DFT results

[HSE06 ΔSCF on r2SCAN geometries] monoclinic hafnium oxide, pair made of a hafnium vacancy and a lithium interstitial (V_Hf–Li_i), charge -1, atom: Li with 5 O at 1.94 to 2.30 Å, part of the defect (remark: such values missed their lab check, which had only other elements): Li 1s XPS chemical shift vs. Li on the Hf site (q = -3) = 0.54 eV
[HSE06 ΔSCF on r2SCAN geometries] zinc-blende ZnSe [F-43m], Li on Zn's site next to a vacancy of Zn, charge -1, atom: Li with 4 Se at 2.44 to 3.13 Å, part of the defect (remark: such values missed their lab check, which had only other elements): Li 1s XPS chemical shift vs. Li on the Zn site (q = -1) = 0.92 eV
[r2SCAN ΔSCF] wurtzite aluminum nitride [P6_3mc], pair made of a lithium atom occupying an aluminum lattice site and a nitrogen vacancy (LiAl–VN), charge +1, atom: Li with 3 N at 1.92 to 1.95 Å, part of the defect (remark: such values missed their lab check, which had only other elements): Li 1s XPS chemical shift vs. Li on the Al site (q = -2) = 1.82 eV, initial-state contribution to the Li 1s core-level shift relative to substitutional Li on the Al site in charge state -2 = 1.79 eV, final-state relaxation contribution to the Li 1s BE shift (reference: Li on the Al sublattice at charge -2) = 0.03 eV